Computed values

transition-state theory on rev-vdW-DF2//r2SCAN+rVV10 run on clean (110) surface of tungsten, reaction Si(OH)(OtBu)3 → Si(OtBu)3* + OH* (Si(OH)(OtBu)3 = tris(tert-butoxy)(hydroxy)silane) at a full inhibitor layer of (dimethylamino)trimethylsilane (bound by SiMe3(NMe2) → SiC5H14N* + ½ H2; 2.0 per nm²), 1.48 nm² surface unit cell, gas-phase pressure of 10 Pa (remark: not checked against measurements; a product has no bond to the surface, and might desorb; an unconfirmed saddle; its electronic state is in doubt; other bonds change too; with estimated vibrations) finished: log10 of the net rate per site in s⁻¹, ignoring competing reactions (150 °C) = -33.3, log10 of the net rate per site in s⁻¹, ignoring competing reactions (250 °C) = -27.8, log10 of the net rate per site in s⁻¹, ignoring competing reactions (350 °C) = -24.0
transition-state theory on optB88-vdW//r2SCAN+rVV10 run on bare Ru(0001), reaction HfCl4 → HfCl3* + Cl* at a full inhibitor layer of 1,2-ethanedithiol (bound by ethanedithiol → C2H5S2* + ½ H2; 3.2 per nm²), less one molecule per cell,, 1.57 nm² cell, gas at 10 Pa (remark: not checked against measurements; from a constrained structure, not a true saddle; the product can fall back, so it assumes a further step that takes 1 s; with estimated vibrations) finished: log10 of the net rate per site in s⁻¹, ignoring competing reactions (150 °C) = 1.6, log10 of the net rate per site in s⁻¹, ignoring competing reactions (250 °C) = 1.4, log10 of the net rate per site in s⁻¹, ignoring competing reactions (350 °C) = 1.2
HSE06-D3(BJ)//r2SCAN+rVV10 run on hydroxylated wurtzite ZnO(0001), with 5.6 bridging OH per nm², tricarbonyl(trimethylenemethane)ruthenium adsorbed, 1.08 nm² cell (remark: not checked against measurements; a lower, reacted state exists; includes a rearrangement of the surface; the polar slab has an unscreened field) finished: molecular adsorption energy (negative if bound) = -0.70 eV
transition-state theory on rev-vdW-DF2//r2SCAN+rVV10 run on clean (111) surface of copper, reaction Ru(tmm)(CO)3 → C7H5O3Ru* + H* (by C-H scission; Ru(tmm)(CO)3 = tricarbonyl(trimethylenemethane)ruthenium), 0.88 nm² surface unit cell, gas-phase pressure of 10 Pa (remark: this method missed its lab check on sticking probabilities; a lower, reacted state exists) finished: Arrhenius activation energy of the reaction from the adsorbed state (250 °C) = 0.57 eV, log10 of the rate constant of the reaction from the adsorbed state in s⁻¹ (250 °C) = 8.4, log10 of the reverse rate constant in s⁻¹ (250 °C) = 9.4, log10 of the reaction probability per collision (250 °C) = -8.9
transition-state theory on HSE06-D3(BJ)//r2SCAN+rVV10 run on amorphous HfO2 at an OH density of 6.7 per nm² with adsorbed Mo(cht)(CO)2*, formed by loss of CO from Mo(cht)(CO)3, reaction Mo(cht)(CO)2* + H2 → MoH(cht)(CO)2* + H* (with that H on an atom that held the fragment, with further changes of bonds), 1.19 nm² surface unit cell, gas-phase pressure of 10 Pa (remark: not checked against measurements; one patch of a glass that a learned potential made; other bonds change too; the precursor's own reaction is doubtful; the product can fall back, so it assumes a further step that takes 1 s; the reference surface relaxed to a lower form; the saddle may be that of another motion; the surface rearranged as it relaxed; with estimated vibrations) finished: log10 of the net rate per site in s⁻¹, ignoring competing reactions (150 °C) = -16.9, log10 of the net rate per site in s⁻¹, ignoring competing reactions (250 °C) = -15.7, log10 of the net rate per site in s⁻¹, ignoring competing reactions (350 °C) = -14.9, log10 of the net rate per site in s⁻¹, ignoring competing reactions (450 °C) = -14.3
transition-state theory on optB88-vdW//r2SCAN+rVV10 run on amorphous SiO2 with 4.1 OH per nm², tetrakis(dimethylamido)molybdenum adsorbed on a full inhibitor layer of bis(dimethylamino)dimethylsilane (bound by SiMe2(NMe2)2 + H* → SiC4H12N* + C2H7N; 2.1 per nm²), 1.45 nm² cell (remark: not checked against measurements; one patch of a glass that a learned potential made; the slab has a lower form; with estimated vibrations) finished: log10 of the rate constant of molecular desorption in s⁻¹ (150 °C) = 9.3, log10 of the rate constant of molecular desorption in s⁻¹ (250 °C) = 11.1, log10 of the rate constant of molecular desorption in s⁻¹ (350 °C) = 12.3
optB88-vdW//r2SCAN+rVV10 run on bare TiN(100), reaction [C4H9S]* + Co(CO)3(NO) → [C4H9S]Co(CO)2(NO)* + CO at a full inhibitor layer of butanethiol (bound by BuSH → C4H9S* + ½ H2; 5.6 per nm²), 1.78 nm² cell (remark: not checked against measurements; other bonds change too; the reference layer relaxed to a lower form) finished: reaction energy (from the separated reactants to the separated products) = 2.28 eV
rev-vdW-DF2//r2SCAN+rVV10 run on bare (110) face of NiAl, tricarbonyl(2,3-dimethylbutadiene)ruthenium adsorbed, slab cell with a surface area of 0.92 nm² (remark: not checked against measurements; the adsorbed molecule has a nearly broken bond) finished: molecular adsorption energy (negative if bound) = -1.22 eV
optB88-vdW//r2SCAN+rVV10 run on a-MoO3 with 4.1 OH/nm² (Mo native oxide model), reaction [C4H9O3P]H* + Ru(EtCp)2 → [C4H9O3P]Ru(EtCp)* + EtCpH (Ru(EtCp)2 = bis(ethylcyclopentadienyl)ruthenium) at a full inhibitor layer of butylphosphonic acid (bound by BuPO3H2 + OH* → PC4H10O3* + H2O; 3.4 per nm²), less one molecule per cell,, slab cell with a surface area of 1.46 nm² (remark: not checked against measurements; may be too low, as electrons probably enter the slab's coarsely sampled conduction band; one patch of a glass that a learned potential made; the reference layer relaxed to a lower form) finished: reaction energy (from the separated reactants to the adsorbed products) = -0.37 eV, reaction energy (from the separated reactants to the separated products) = 1.47 eV